When TiWC (P3m1) is calculated with GGA-PBEsol, the mass density is 10.96 g cm⁻³, the average distance from each atom to its closest neighbor is 2.104 Å, the a-axis length is 2.983 Å, the c-axis lattice parameter is 4.792 Å and the ⟨d⟩ from the W site to its 3 NNs is 2.118 Å.

We ran r²SCAN on pyrochlore In2Ge2O7 (under biaxial strain of -1% in the (001) plane) and found that its mass density is 7.063 g cm⁻³, its average distance from each atom to its closest neighbor is 1.939 Å, its minimum distance from In to its nearest neighbors is 2.103 Å, its longest In–neighbour distance in the first coordination sphere is 2.103 Å and its εzz (z normal to the (001) plane) is 0.658 %.

We ran GGA-PBEsol on Fe2AsBr (R-3m) (remark: doubtful) and found that its mass density is 6.470 g cm⁻³, its average distance from each atom to its closest neighbor is 2.474 Å, its a-axis length is 3.752 Å and its ⟨d⟩ from the As site to its 6 NNs is 2.324 Å.

We ran GGA-PBE on BaSrZr2O6 (Imm2) and found that its mass density is 5.703 g cm⁻³, its average distance from each atom to its closest neighbor is 2.215 Å, its a-axis length is 5.926 Å, its unit-cell parameter b is 8.336 Å, its c-axis lattice parameter is 5.934 Å and its ⟨d⟩ from the Zr site to its 6 NNs is 2.116 Å.

When YCrAsS (P4/nmm) is calculated with GGA-PBEsol, the mass density is 5.197 g cm⁻³, the average distance from each atom to its closest neighbor is 2.551 Å, the a-axis length is 4.441 Å, the c-axis lattice parameter is 8.033 Å and the ⟨d⟩ from the Y site to its 4 NNs is 2.645 Å.

When Ta2NbN3 (Imm2) (Imm2 ordering, 42% unlike pairs) is calculated with GGA-PBEsol, the mass density is 12.91 g cm⁻³, the average distance from each atom to its closest neighbor is 2.211 Å, the a-axis length is 2.929 Å, the unit-cell parameter b is 17.21 Å and the c-axis lattice parameter is 5.073 Å.

We ran GGA-PBE on vacancy-ordered double perovskite Cs2SnCl6 (Fm-3m) (-2% biaxial strain in the (110) plane) and found that its mass density is 3.261 g cm⁻³, its average distance from each atom to its closest neighbor is 2.756 Å, its minimum distance from Cs to its nearest neighbors is 3.733 Å, its longest Cs–neighbour distance in the first coordination sphere is 3.870 Å and its εzz (z normal to the (110) plane) is 1.674 %.

When CSi3 (P-4m2) is calculated with GGA-PBEsol, the mass density is 2.743 g cm⁻³, the average distance from each atom to its closest neighbor is 2.051 Å, the a-axis length is 3.411 Å, the c-axis lattice parameter is 5.011 Å and the ⟨d⟩ from the C site to its 4 NNs is 1.977 Å.

When Au3Cl2Br (I4/mmm) is calculated with GGA-PBEsol, the mass density is 9.637 g cm⁻³, the a-axis length is 4.057 Å and the ⟨d⟩ from the Au site to its 6 NNs is 2.775 Å.

We ran GGA-PBEsol on half-Heusler ErNiSb (F-43m) (under biaxial strain of -1.5% in the (001) plane) and found that its mass density is 9.643 g cm⁻³, its average distance from each atom to its closest neighbor is 2.689 Å, its minimum distance from Er to its nearest neighbors is 2.689 Å, its longest Er–neighbour distance in the first coordination sphere is 2.689 Å and its εzz (z normal to the (001) plane) is 0.764 %.

We ran rVV10 on ZnSnO2 (P4mm) and found that its mass density is 5.160 g cm⁻³, its average distance from each atom to its closest neighbor is 2.091 Å, its a-axis length is 3.920 Å, its c-axis lattice parameter is 4.526 Å and its ⟨d⟩ from the Zn site to its 4 NNs is 2.035 Å.

We ran r²SCAN on NaTa2O5 (Cmmm) and found that its mass density is 7.939 g cm⁻³, its average distance from each atom to its closest neighbor is 2.075 Å, its a-axis length is 4.065 Å, its unit-cell parameter b is 12.26 Å, its c-axis lattice parameter is 3.900 Å and its ⟨d⟩ from the Ta site to its 5 NNs is 1.983 Å.